DFT results

crystal, space group, system, method, remark, result
amorphous In-Ga oxide (In:Ga = 1:5), -, "O atom (neighbours Ga at 1.79 Å (which has 4 O), In at 2.00 Å (4 O); 2.5 Å from the defect) at an O vacancy (charge +2; the missing O was bonded to 4 Ga; nearest metals Ga at 2.2 Å, Ga at 2.3 Å, Ga at 3.1 Å, Ga at 3.1 Å and Ga at 3.1 Å)", HSE06 ΔSCF on r2SCAN geometries, "not checked against measurements; a learned potential made the glass; includes a lasting rearrangement of the glass; without the cell's charged background, about 0.2 eV higher per unit of positive charge", "O 1s chemical shift in binding energy, referenced to the average of all O sites in the defect-free film -1.03 eV"
amorphous Ga-Zn oxide (Ga:Zn = 1:1), -, "O atom (neighbours Ga at 1.90 Å (which has 4 O), Ga at 1.93 Å (3 O), Zn at 2.06 Å (4 O), Zn at 2.20 Å (4 O); 2.77 Å from the defect) at an O vacancy holding one H (charge +1; as H on metal; the missing O was bonded to 2 Ga and 1 Zn; nearest metals Ga at 1.8 Å, Ga at 2.7 Å, Zn at 3.0 Å, Zn at 3.5 Å and Ga at 3.6 Å)", HSE06 ΔSCF on r2SCAN geometries, "not checked against measurements; a learned potential made the glass; without the cell's charged background, about 0.2 eV higher per unit of positive charge", "O 1s chemical shift in binding energy, referenced to the average of all O sites in the defect-free film 0.93 eV"
amorphous Ga-Zn oxide (Ga:Zn = 5:1), -, "O atom (neighbours Ga at 1.80 Å (which has 4 O), Ga at 1.83 Å (5 O), Zn at 2.07 Å (4 O)), defect-free, quenched sample 4", HSE06 ΔSCF on r2SCAN geometries, not checked against measurements; a learned potential made the glass, "O 1s chemical shift in binding energy, referenced to the average of all O sites in the defect-free film -0.15 eV"
a-Ga-Zn-O (cation ratio Ga:Zn = 1:5), -, "O atom (neighbours Ga at 1.81 Å (which has 4 O), Zn at 1.95 Å (4 O), Zn at 1.95 Å (4 O); 3.22 Å from the defect) at an O vacancy (charge 0; the missing O was bonded to 1 Ga and 3 Zn; nearest metals Zn at 1.4 Å, Zn at 1.8 Å, Zn at 1.9 Å, Ga at 3.0 Å and Zn at 3.4 Å)", r2SCAN ΔSCF, not checked against measurements; a learned potential made the glass; includes a lasting rearrangement of the glass, "O 1s chemical shift in binding energy, referenced to the average of all O sites in the defect-free film -0.43 eV"
monoclinic HfO2(010) between Mo(110) electrodes, -, added O atom (bonded to 2 Hf at 2.10 to 2.29 Å and 3 Mo at 2.19 to 2.27 Å; 1.5 Å outside the electrode's outer plane) at interstitial O (1.5 Å outside the electrode's outer plane) in a stack, LAK ΔSCF on r2SCAN geometries, atoms' shifts narrowly missed their lab check; one small model of the interface; the shift's zero is unsure by a few tenths of an eV, oxygen 1s core-electron binding energy relative to its average between 3 and 5.5 Å from the metal in defect-free monoclinic HfO2(010) 0.16 eV
amorphous Hf0.5Zr0.5O2 on amorphous SiO2, -, O atom (bonded to 2 Hf at 2.05 to 2.21 Å and 2 Zr at 2.14 to 2.83 Å; 4.9 Å from the defect's centre; 2.8 Å into the amorphous Hf0.5Zr0.5O2 from the interface) at an O vacancy (charge +2; 5.6 Å into the amorphous Hf0.5Zr0.5O2 from the interface) in a stack, r2SCAN ΔSCF on HSE06 geometries, atoms' shifts narrowly missed their lab check; one small model of the interface; includes a wider rearrangement of the stack, oxygen 1s binding energy minus its average over the interior of the amorphous Hf0.5Zr0.5O2 lacking the defect 0.09 eV
amorphous indium gallium zinc oxide with an atomic ratio of In:Ga:Zn = 2:1:2, -, "random atom, non-defective", HSE06 ΔSCF on r2SCAN geometries, not checked against measurements; a learned potential made the glass, "ΔEB(O 1s) relative to the O average in the defect-free film (mean of 56 sites) -0.05 eV; lowest O 1s core-level shift among 56 sites, relative to the mean O 1s binding energy of the defect-free film -0.77 eV; highest O 1s core-level shift among 56 sites, relative to the mean O 1s binding energy of the defect-free film 0.81 eV; 1σ width of the O 1s core-level shift (CLS) distribution for 56 sites 0.40 eV; O 1s core-level binding energy shift relative to the O average in the defect-free film, averaged over the 5 sites bonded to 2 Ga and 1 Zn 0.29 eV"
Ir(111)-(2×2) with 0.25 ML of O in fcc sites, -, "O atom (bonded to C; one of 2 alike) of intact adsorbed Co(CO)3(NO), coverage 0.98 × 10¹⁴ cm⁻²", RPBE ΔSCF on r2SCAN+rVV10 geometries, "not checked against measurements; partly dissociated, with a bond stretched by over 18%; at best metastable, as a reacted form is lower", O 1s binding energy shift relative to O bonded to C in gas-phase Co(CO)3(NO) (work function of the adsorbate-free surface added) -1.93 eV
amorphous indium gallium zinc oxide with an atomic ratio of In:Ga:Zn = 1:2:1, -, O atom (of those within 4 Å) whose 1s level changes most at interstitial H (charge -1), r2SCAN ΔSCF, "not checked against measurements; a learned potential made the glass; without the cell's charged background, about 0.2 eV higher per unit of positive charge; most sites include a lasting rearrangement of the glass; most sites probably have a lower form", "ΔEB(O 1s) relative to the O average in the defect-free film (mean of 31 sites) -0.23 eV; lowest O 1s core-level shift among 31 sites, relative to the mean O 1s binding energy of the defect-free film -0.85 eV; highest O 1s core-level shift among 31 sites, relative to the mean O 1s binding energy of the defect-free film 0.75 eV; O 1s core-level binding energy shift relative to the O average in the defect-free film, averaged over the 6 sites bonded to 2 Ga and 1 Zn -0.38 eV; O 1s core-level binding energy shift relative to the O average in the defect-free film, averaged over the 4 sites bonded to 1 In and 2 Ga -0.49 eV; mean O 1s core-level binding-energy shift over the 4 sites bonded to 1 In, 2 Ga and 1 Zn (relative to the O mean in the defect-free film) 0.01 eV"
monoclinic ZrO2, P21/c, "Y on Zr's site next to interstitial F, charge -2, atom: O with 2 Zr at 2.01 to 2.11 Å, 1 Y at 2.27 Å, 1 F at 2.35 Å and 1 O at 2.44 Å, 2.3 Å from the defect", r2SCAN ΔSCF, such values missed their lab check, ΔEB(O 1s) relative to the same site in the perfect lattice -0.93 eV; O 1s XPS chemical shift vs. the mean of all oxygen sites in the defect-free crystal -1.15 eV; O 1s initial-state CLS vs. the equivalent site in defect-free bulk -0.93 eV; core-hole screening component of the oxygen 1s XPS chemical shift vs. the same crystallographic site in the defect-free crystal 0.00 eV
baddeleyite-type hafnium oxide, -, "Ba_Hf–H_i center, charge -3, on the O site with 3 Hf at 2.04 to 2.14 Å, atom: O with 2 Hf at 1.96 to 2.05 Å, 2 O at 2.37 to 2.51 Å and 1 Ba at 2.45 Å, part of the defect", r2SCAN ΔSCF, such values missed their lab check, O 1s XPS chemical shift vs. the mean of all oxygen sites in the defect-free crystal -1.79 eV; initial-state contribution to the O 1s core-level shift relative to the average over O sites in the perfect crystal -1.66 eV; screening contribution to the O 1s binding-energy shift vs. the oxygen site average in the pristine crystal -0.13 eV
amorphous In-Ga oxide (In:Ga = 2:1), -, "O atom (neighbours Ga at 1.89 Å (which has 6 O), In at 2.23 Å (6 O), In at 2.26 Å (6 O), In at 2.28 Å (4 O); 3.51 Å from the defect) at an O vacancy (charge 0; the missing O was bonded to 2 In and 2 Ga; nearest metals In at 1.7 Å, Ga at 1.7 Å, In at 2.1 Å, Ga at 2.9 Å and Ga at 3.6 Å)", LAK ΔSCF on r2SCAN geometries, not checked against measurements; a learned potential made the glass; includes a lasting rearrangement of the glass, "O 1s chemical shift in binding energy, referenced to the average of all O sites in the defect-free film -0.49 eV"
amorphous Al2O3 with 7.2 F per nm², -, "O atom (bonded to Ru, and to Al of the surface) of intact adsorbed RuO4, coverage 0.90 per nm²", HSE06 ΔSCF on r2SCAN+rVV10 geometries, "not checked against measurements; one small patch, and a learned potential made the glass; the surface is metastable, as it has a lower form; less sure, as electrons probably drifted into a level that the hole pulls down", ΔBE(O 1s) vs. O bonded to Ru in RuO4(g) -0.29 eV
TiN(001)/a-ZrO2/TiN(001) MIM structure with 5.2 added oxygen atoms per nm², -, added O atom (bonded to 5 Ti at 2.00 to 2.31 Å; in the electrode's outer plane) at O on N's site (in the electrode's outer plane) in a stack, LAK ΔSCF on r2SCAN geometries, atoms' shifts narrowly missed their lab check; one small model of the interface; the shift's zero is unsure by a few tenths of an eV, O 1s core-level shift relative to the mean binding energy 3 to 5.5 Å from the metal in defect-free amorphous ZrO2 0.48 eV
zirconium silicate, "I4_1/amd, tetragonal", "Al_Si–H_i center, charge 0, atom: O with 1 Al at 1.71 Å and 2 Zr at 2.04 to 2.21 Å, 1.7 Å from the defect", HSE06 ΔSCF on r2SCAN geometries, such values missed their lab check, O 1s core-level shift relative to the perfect crystal -0.81 eV
amorphous indium gallium zinc oxide with an atomic ratio of In:Ga:Zn = 1:4:1, -, "O atom (neighbours Ga at 1.84 Å (which has 4 O), Ga at 1.86 Å (4 O), Ga at 2.05 Å (5 O), In at 2.50 Å (7 O)), sample 5, generated by quenching, no defect introduced", r2SCAN ΔSCF, not checked against measurements; a learned potential made the glass, "O 1s chemical shift in binding energy, referenced to the average of all O sites in the defect-free film 0.56 eV"
hydroxylated (0001) surface of wurtzite ZnO with 5.6 bridging OH groups per nm², -, "O atom (bonded to C, and to Zn of the surface; accepting an H bond from O; one of 2 alike) of intact adsorbed CO2, coverage 0.92 × 10¹⁴ cm⁻²", HSE06 ΔSCF on r2SCAN+rVV10 geometries, not checked against measurements; the slab has an unscreened polarization field; a bond of the surface opens, ΔBE(O 1s) vs. O bonded to C in CO2(g) -7.07 eV
alpha-quartz germanium dioxide, "P3_121, trigonal", "P_Ge–Vac_Ge center, charge -3, atom: O with 1 P at 1.47 Å, 1.5 Å from the defect", HSE06 ΔSCF on r2SCAN geometries, such values missed their lab check, O 1s core-level shift relative to the perfect crystal -2.84 eV
monoclinic HfO2(001) on amorphous SiO2, -, O atom (bonded to 2 Si at 1.62 to 1.63 Å with an angle of 146°; 4.3 Å from the defect's centre; 3.6 Å into the amorphous SiO2 from the interface) at an O vacancy (charge +2; 6.2 Å into the amorphous SiO2 from the interface) in a stack, PBEsol ΔSCF on HSE06 geometries, atoms' shifts narrowly missed their lab check; one small model of the interface; includes a wider rearrangement of the stack; atoms move off their sites; includes this model's interface dipole; not converged with the cell's size, O 1s binding energy shift with respect to the average peak position within the monoclinic HfO2 without the defect 2.18 eV; initial-state O 1s binding-energy shift with respect to the mean peak position inside the monoclinic HfO2 without the defect 0.70 eV
amorphous Ta2O5 between TiN(001) electrodes with 5.2 more O per nm², -, O atom (bonded to 2 Ta at 1.90 to 2.05 Å with an angle of 130°; 1.8 Å from the defect's centre; 3.2 Å into the amorphous Ta2O5 from the electrode's outer plane) at an O vacancy (1.9 Å into the amorphous Ta2O5 from the electrode's outer plane) in a stack, PBEsol ΔSCF on r2SCAN geometries, atoms' shifts narrowly missed their lab check; one small model of the interface; a lower structure may be missing; the shift's zero is unsure by a few tenths of an eV, "O 1s core-level shift relative to the mean binding energy 3 to 5.5 Å from the metal in defect-free amorphous Ta2O5 -0.27 eV; O 1s core-level shift in the initial-state approximation, referenced to the average over sites 3–5.5 Å from the metal in defect-free a-Ta2O5 -0.20 eV; core-hole screening contribution to the O 1s binding energy shift, referenced to the average over sites 3–5.5 Å from the metal in defect-free a-Ta2O5 -0.07 eV"
clean (0001) surface of hexagonal La2O3, -, "O atom (bonded to C, and to La of the surface; one of 3 alike) of intact adsorbed Mo(CO)6, coverage 0.83 × 10¹⁴ cm⁻²", r2SCAN ΔSCF on r2SCAN+rVV10 geometries, "not checked against measurements; a bond of the surface opens; a little less sure, as it converged slowly", core-level O 1s binding-energy shift relative to O bonded to C in gaseous hexacarbonylmolybdenum -2.18 eV; final-state (screening) part of the O 1s shift (relative to O bonded to C in gaseous hexacarbonylmolybdenum) -1.15 eV
amorphous SiO2 between TiN(001) electrodes with 1.7 more O per nm², -, O atom (bonded to 2 Si at 1.57 to 1.59 Å with an angle of 154°; 2.5 Å from the defect's centre; 3.4 Å into the amorphous SiO2 from the electrode's outer plane) at interstitial O (1.8 Å into the amorphous SiO2 from the electrode's outer plane) in a stack, r2SCAN ΔSCF, atoms' shifts narrowly missed their lab check; one small model of the interface; the shift's zero is unsure by a few tenths of an eV, O 1s core-level shift relative to the mean binding energy 3 to 5.5 Å from the metal in defect-free amorphous SiO2 -0.34 eV
bare Rh(111), -, "O atom (in Cl2MoO; bonded to Mo, and to Rh of the surface) of reacted MoOCl4 (split into Cl2MoO (on Rh) and 2 × Cl (on Rh)), coverage 1.01 per nm²", PBEsol ΔSCF on r2SCAN+rVV10 geometries, not checked against measurements; other products may be lower, O 1s binding energy shift relative to O bonded to Mo in gas-phase MoOCl4 (work function of the adsorbate-free surface added) -3.37 eV
monoclinic HfO2(001) sandwiched between Ti3AlC(001) electrodes, -, O atom (bonded to 1 Al at 1.82 Å and 2 Hf at 2.06 to 2.10 Å; bonded to the added Al; 1.8 Å into the monoclinic HfO2(001) from the electrode's outer plane) at Al on Ti's site (in the electrode's outer plane) in a stack, r2SCAN ΔSCF, atoms' shifts narrowly missed their lab check; one small model of the interface; the stack's own moments are left out, O 1s core-level shift relative to the same atom in the defect-free structure 0.07 eV
W(001)/Hf0.5Zr0.5O2/W(001) heterostructure with Hf0.5Zr0.5O2 in the orthorhombic phase, -, "O atom (bonded to 2 Zr at 2.17 to 2.28 Å, 1 Hf at 2.21 Å and 1 La at 2.54 Å; bonded to the added La; 4.0 Å into the orthorhombic Hf0.5Zr0.5O2 from the electrode's outer plane that the polarization points towards) at La on Hf's site (2.4 Å into the orthorhombic Hf0.5Zr0.5O2 from the electrode's outer plane that the polarization points towards) in a stack", LAK ΔSCF on r2SCAN geometries, atoms' shifts narrowly missed their lab check; one small model of the interface, O 1s core-level shift relative to the same atom in the defect-free structure -0.22 eV
amorphous HfO2 on amorphous InGaZn4O7, -, O atom (bonded to 1 Ga at 1.84 Å and 3 Zn at 2.01 to 2.13 Å; 3.0 Å from the defect's centre; 4.0 Å into the amorphous InGaZn4O7 from the interface) at an O vacancy with added 2 F (charge 0; 1.3 Å into the amorphous InGaZn4O7 from the interface) in a stack, r2SCAN ΔSCF on HSE06 geometries, atoms' shifts narrowly missed their lab check; one small model of the interface, oxygen 1s binding energy minus its average over the interior of the amorphous InGaZn4O7 lacking the defect -0.10 eV
"hydroxylated rutile SnO2(110), with 4.7 terminal OH and 4.7 bridging OH per nm²", -, "O atom (in C2F3O2; bonded to C; accepting an H bond from O) of the adsorbed product of the step OH* + CF3COOH → O2CCF3* + H2O, coverage 0.78 per nm²", HSE06 ΔSCF on r2SCAN+rVV10 geometries, not checked against measurements; the product may have lower forms, ΔBE(O 1s) vs. O bonded to C in CF3COOH(g) -2.08 eV
amorphous In-Ga-Zn oxide (In:Ga:Zn = 3:1:1), -, "O atom (neighbours Ga at 1.90 Å (which has 5 O), In at 2.01 Å (4 O), In at 2.03 Å (5 O); 2.67 Å from the defect) at an O vacancy (charge 0; the missing O was bonded to 4 In; nearest metals In at 1.9 Å, In at 2.3 Å, In at 2.6 Å, In at 2.6 Å and In at 2.8 Å)", r2SCAN ΔSCF, not checked against measurements; a learned potential made the glass; it may ionize in a larger cell, "O 1s chemical shift in binding energy, referenced to the average of all O sites in the defect-free film -0.09 eV"
amorphous Al2O3 film on amorphous InGaZn4O7, -, O atom (bonded to 3 Zn at 2.00 to 2.07 Å and 1 In at 2.17 Å; 6.0 Å from the defect's centre; 6.9 Å into the amorphous InGaZn4O7 from the interface) at N on O's site with added H (charge +3; spin moment 1 μB; 5.8 Å into the amorphous InGaZn4O7 from the interface) in a stack, PBEsol ΔSCF on HSE06 geometries, atoms' shifts narrowly missed their lab check; one small model of the interface; the mean of any spin-split line; includes a wider rearrangement of the stack; atoms move off their sites, O 1s core-level shift relative to the same atom in the defect-free structure 0.55 eV
amorphous indium gallium zinc oxide with an atomic ratio of In:Ga:Zn = 2:1:1, -, O atom (of those within 4 Å) whose 1s level changes most at interstitial H (charge -1), r2SCAN ΔSCF, "not checked against measurements; a learned potential made the glass; without the cell's charged background, about 0.2 eV higher per unit of positive charge; some sites aren't minima in HSE06; some sites include a lasting rearrangement of the glass; most sites probably have a lower form", "ΔEB(O 1s) relative to the O average in the defect-free film (mean of 32 sites) -0.38 eV; lowest O 1s core-level shift among 32 sites, relative to the mean O 1s binding energy of the defect-free film -0.96 eV; highest O 1s core-level shift among 32 sites, relative to the mean O 1s binding energy of the defect-free film 0.53 eV; O 1s core-level binding energy shift relative to the O average in the defect-free film, averaged over the 6 sites bonded to 2 In and 1 Zn -0.72 eV"
bixbyite In2O3, Ia-3, "Al on In's site next to Zn on In's site, charge -1, on the In site with 6 O at 2.18 Å and the In site with 6 O at 2.13 to 2.23 Å, atom: O with 1 Al at 1.92 Å, 2 In at 2.12 to 2.19 Å and 1 Zn at 2.35 Å, 1.9 Å from the defect", r2SCAN ΔSCF, such values missed their lab check, O 1s core-level shift relative to the perfect crystal -0.85 eV; initial-state term of ΔEB(O 1s) (defective minus perfect crystal) -1.00 eV; ΔEB(O 1s) due to final-state effects (vs. the pristine host) 0.15 eV
a-Ga-Zn-O (cation ratio Ga:Zn = 2:1), -, "O atom (of a hydroxyl; neighbours Ga at 1.89 Å (which has 4 O), Zn at 2.15 Å (4 O), Zn at 2.15 Å (5 O); H at 0.977 Å; 0.98 Å from the defect) at interstitial H (charge +1; as a hydroxyl; nearest metals Ga at 2.3 Å, Zn at 2.6 Å, Zn at 2.6 Å, Ga at 3.1 Å and Zn at 3.1 Å)", LAK ΔSCF on r2SCAN geometries, "a learned potential made the glass; without the cell's charged background, about 0.2 eV higher per unit of positive charge", "O 1s chemical shift in binding energy, referenced to the average of all O sites in the defect-free film 1.91 eV"